{"formula": "CmTaO4", "sg": "No. 15", "xc": "HSE06", "theoretical band-gap energy [eV]": 5.42}
{"formula": "KCoCrF6", "sg": "F-43m", "xc": "r2SCAN+U", "theoretical band-gap energy [eV]": 3.46}
{"formula": "K2Cd(N3)4", "sg": "No. 21", "xc": "DD-r2SCANH with spin-orbit coupling", "theoretical band-gap energy [eV]": 6.75}
{"formula": "marcasite-type RuP2", "sg": "Pnnm", "lab value": "optical gap 1.0 eV (298 K, approximate, sintered sample, diffuse reflectance)", "xc": "HSE06", "theoretical band-gap energy [eV]": 1.05}